WF₅ adsorbed on the W (110) facet was studied in detailed balance with unit sticking on RPBE//rev-vdW-DF2 (remark: the same calculation in rev-vdW-DF2 missed its lab check on binding energies), where its log10 of the thermal desorption rate constant k_des in s⁻¹ at 200 °C equals -6.0, its log10 of the thermal desorption rate constant k_des in s⁻¹ at 300 °C equals -1.7 and its log10 of the thermal desorption rate constant k_des in s⁻¹ at 400 °C equals 1.4.